Calculated properties

gaseous Si(NMe2)(OMe)2, name: (dimethylamido)dimethoxosilicon by binary-encounter-Bethe (BEB) theory on G0W0 levels//ωB97X-D3(BJ) (remark: not checked against measurements) → total electron-impact ionization cross section at 8 eV 0.0622 Å², total electron-impact ionization cross section at 10 eV 0.440 Å², total electron-impact ionization cross section at 12 eV 1.12 Å², total electron-impact ionization cross section at 15 eV 2.93 Å², total electron-impact ionization cross section at 20 eV 7.38 Å², total electron-impact ionization cross section at 30 eV 14.1 Å²
NH3-assisted aqueous H2O2 oxidation of Si-H in the Si(OSiH3)(SiH3)2-H model cluster of native silicon oxide, 3 extra explicit H2O, preassociated etchant at 1 mol/L, multistep oxidation by ωB97M-V/SMD//B3LYP-D4 (remark: this method missed its lab check; probably too high, as this functional overestimates saddles with a long O-O bond) → electronic energy of the second transition state relative to the separated reactants (H-O forms, Si-H breaks, O-O breaks and H transfer) 21.0 kJ/mol
bixbyite In2O3 [Ia-3], Ga on In's site next to N on O's site, charge 0, spin 1/2, on the In site with 6 O at a mean 2.19 Å, about C1 symmetry, nucleus: In with 6 O at 2.13 to 2.23 Å, 4.19 Å from the atom with the most spin by hybrid DFT (HSE06) (remark: the isotropic part lacks core polarization) → principal ¹¹⁵In hyperfine value (smallest in size) -13.0 MHz, principal ¹¹⁵In hyperfine value (middle in size) -14.8 MHz, principal ¹¹⁵In hyperfine value (largest in size) -15.3 MHz
Rh(CH2CHCH2)(CO)2* → Rh(CO)2* + CH2CHCH2* on Rh(100) by RPBE//rev-vdW-DF2 (remark: this method puts whole depositions too far uphill) → reaction energy (each species adsorbed separately) -0.48 eV
the reaction IrCp(CO)* → Ir(Cp)* + CO* on Ir(100) by harmonic transition-state theory on RPBE//rev-vdW-DF2 (remark: an adsorbate's ring lies on the surface, and has nearly left its metal; an earlier saddle may be higher) → log10 of the forward rate constant in s⁻¹ (200 °C) 4.8, log10 of the forward rate constant in s⁻¹ (300 °C) 6.1, log10 of the forward rate constant in s⁻¹ (400 °C) 6.9
atomic H on the N-terminated ε-TaN(10-11) surface, H coverage 9.5 atoms/nm² (8 per cell), most weakly bound adatom at its most stable site, the rest staying adsorbed by rev-vdW-DF2 → largest displacement of a host atom (in the cell, from all its H atoms together) 0.21 Å, strain energy of the host lattice (in the cell, from all its H atoms together) 1.22 eV
gas-phase conversion of RhF6 to Rh(HCOO)F5 via protonolysis by HCOOH with release of HF by transition-state theory with Eckart tunneling on r2SCAN-D4//ωB97X-D3(BJ) (remark: the same calculation in ωB97M-V missed its lab check on rates; another path may be far faster) → log10 of the rate constant in cm³ molecule⁻¹ s⁻¹ (100 °C, high-pressure limit) -34.1, log10 of the rate constant in cm³ molecule⁻¹ s⁻¹ (200 °C, high-pressure limit) -29.6, log10 of the rate constant in cm³ molecule⁻¹ s⁻¹ (300 °C, high-pressure limit) -26.6, log10 of the rate constant in cm³ molecule⁻¹ s⁻¹ (400 °C, high-pressure limit) -24.5
amorphous In-Ga oxide (In:Ga = 1:1), O atom (bonded to 2 In and 1 Ga at 1.91 to 2.19 Å), defect-free, quenched sample 6 by HSE06 on r2SCAN geometries (remark: such values missed their lab check; a learned potential made the glass) → quadrupole coupling C_Q of ¹⁷O 3.55 MHz
H_i near Al2O3/In-terminated InP(001), 9.1 Å into the InP from interface 1, the upper cation-terminated (001) face of InP against Al2O3, bonded to 1 P at charge +1, bonded to 1 In at charge -1, Fermi level at the VBM of InP, against H2 molecules by HISS (remark: one site in one model; its depth differs with its charge; not checked against measurements) → formation energy (charge -1) 2.98 eV
bilayer of GaSe-type Ga2SSe (S-Ga-Ga-Se from the bottom) on GaS sliding from AbbA BaaB to AbbA CbbC stacking, sites labeled bottom to top, uppercase for anions and lowercase for cations, strained to the same lattice parameter by r2SCAN+rVV10 (remark: not checked against measurements; the shear stress is rough) → peak interlayer shear stress (out of AbbA BaaB stacking) 294 MPa
acetic acid adsorbed on fluorinated bixbyite Y2O3(111), with 9.3 F per nm², molecular adsorption, coverage 0.52 nm⁻² by ωB97M-V//r2SCAN+rVV10 (remark: not checked against measurements; one of several forms of this termination; at best metastable, as a reacted form is lower in r2SCAN+rVV10) → adsorption energy (negative if bound) -1.14 eV
hydroxylated wurtzite ZnO(10-10) with 3.0 terminal OH, 3.0 bridging OH and 3.0 H2O per nm², reaction O-H* + SiH2(NEt2)2 → O-SiH2(NEt2)* + HNEt2 (first ligand exchange), cell cross-section 1.34 nm² parallel to the surface by r2SCAN+rVV10 → length of the new Si-O bond in the product 1.71 Å
Si(100)-(2×1):H,NH2 (one of each per dimer, NH2 at the same end of every dimer in a row), band of the rock of NH2 bonded to Si (3 modes per cell) at the reacting site after the step N-H* + MoO2Cl2 → N-MoO2Cl* + HCl, cell covering 1.2 square nanometres by r2SCAN+rVV10 (remark: the product may have lower forms) → share of the named motion in the band 74 %
gas-phase protolysis Ru(CH2CHCH2)2(cod) + N2H4 → Ru(CH2CHCH2)(NH2NH)(cod) + CH3CHCH2, cod: 1,5-cyclooctadiene by PBE0-D3(BJ)//ωB97X-D3(BJ) (remark: the same calculation in ωB97M-V missed its lab check on transition metals' reaction enthalpies) → reaction enthalpy at 298 K 14.0 kJ/mol
monoclinic ZrO2 [P21/c], C on O's site next to Mg on Zr's site, charge -1, spin 1/2, on the O site with 3 Zr at a mean 2.09 Å, about C1 symmetry, nucleus: Zr with 6 O at 2.05 to 2.29 Å and 1 C at 2.61 Å, 2.61 Å from the atom with the most spin by hybrid DFT (HSE06) (remark: this charge is never the stable one; the isotropic part lacks core polarization) → axial ⁹¹Zr hyperfine coupling b (A∥ = a + 2b) -9.40 MHz
α-Al2O3 [R-3c], Rh on Al's site, charge -1, spin 1/2, about C1 symmetry, nucleus: O with 3 Al at 1.77 to 1.89 Å and 1 Rh at 2.16 Å, 2.16 Å from the atom with the most spin by hybrid DFT (HSE06) → net p spin on the atom (in its PAW sphere) 0.063 electrons
InGaZnO4 (amorphous, low density, 5.24 g/cm³), Zn atom (neighbours O at 1.88 and 1.95 Å; H at 1.75 Å; nearest metal Ga at 2.83 Å; 1.74 Å from the defect) at an O vacancy holding one H (charge 0; as H on metal; the missing O was bonded to 2 In, 1 Ga and 1 Zn; nearest metals Zn at 1.7 Å, Ga at 1.9 Å, In at 2.3 Å, In at 2.6 Å and In at 3.9 Å) by HSE06 on r2SCAN geometries (remark: not checked against measurements; a learned potential made the glass; the isotropic part lacks core polarization; this form is never the stable one in HSE06) → isotropic ⁶⁷Zn hyperfine coupling 113 MHz, principal ⁶⁷Zn hyperfine value (smallest in size) 104 MHz, principal ⁶⁷Zn hyperfine value (middle in size) 105 MHz, principal ⁶⁷Zn hyperfine value (largest in size) 131 MHz
gaseous BMe2(acac)⁺, doublet, cation of: (acetylacetonato)dimethylborane by ωB97X-D3(BJ) → Hirshfeld charge on the B atom 0.25 e, least positive Hirshfeld charge on one methyl ligand 0.02 e, most positive Hirshfeld charge on one methyl ligand 0.21 e, Hirshfeld charge on the acetylacetonato ligand 0.52 e, Hirshfeld spin population on the B atom 0.10, lowest Hirshfeld spin population on one methyl ligand 0.07
amorphous Ga-Zn oxide (Ga:Zn = 2:1), O atom (bonded to 2 Ga and 2 Zn at 1.85 to 2.23 Å), defect-free, quenched sample 3 by HSE06 on r2SCAN geometries (remark: such values missed their lab check; a learned potential made the glass) → quadrupole coupling C_Q of ¹⁷O -4.09 MHz
the reaction HCOOH* → HCO* + OH* on Ru(10-15) precovered with 1.8 PhEt per nm², 1.69 nm² cell, PhEt: ethylbenzene by rev-vdW-DF2 → C-O distance in the transition state (breaking bond) 2.02 Å, magnitude of the transition state's imaginary frequency (rigid slab) 231 cm-1, net Bader charge on the adsorbate in the transition state -0.87 e, zero-point correction to the forward barrier -0.06 eV
adsorbate-free Cu(100), surface Cu atom (bonded to 8 Cu, and to O of the adsorbate; level with the adsorbate-free surface's top heavy atom; one of 4 alike) beside intact adsorbed Mo(CO)6, adsorbate coverage of 0.99 per nm² by r2SCAN+rVV10 (remark: at best metastable, as a reacted form is lower) → shortest bond length Cu-Cu 2.45 Å, longest bond length Cu-Cu 2.65 Å, bond length Cu-O (to the adsorbate) 2.26 Å
amorphous InGaZnO_x (In/Ga/Zn molar ratio 1/4/1), In atom (bonded to 5 O; to 6 O without the defect; 2.72 Å from the defect) at an O vacancy holding two H (charge +2; as one H on metal and a hydroxyl; the missing O was bonded to 1 In, 1 Ga and 1 Zn; nearest metals Ga at 2.1 Å, Zn at 2.2 Å, In at 2.7 Å, Ga at 2.8 Å and Zn at 3.1 Å) by HSE06 on r2SCAN geometries (remark: such values missed their lab check, which had only other elements; a learned potential made the glass) → quadrupole coupling C_Q of ¹¹⁵In 217 MHz
Al1 Sc1 [Pm-3m], In at the Sc position by DFT (r2SCAN) → Bader charge of In -0.56 e, magnetic moment of In 0 μB, relaxation volume 2.1 Å³, shortest In-Al distance 3.01 Å, shortest In-Sc distance 3.24 Å
Pca2_1 Hf0.5Zr0.5O2 (011) slab in vacuum (8 cation layers), [001] polar axis, Hf and Zr on alternating atomic planes, HCl adsorbed on both surfaces at 1 per 37 Å² each by r2SCAN+rVV10 (remark: not checked against measurements; includes the effect of the field from its faces' net charge; it may have no barrier to the lower form; only metastable) → excess stress per face along the cell's 5.25 Å edge (positive if tensile) -1.06 N/m, excess stress per face perpendicular to the cell's 5.25 Å edge (positive if tensile) 0.14 N/m, magnitude of the shear excess stress per face along the cell's 5.25 Å edge 0.26 N/m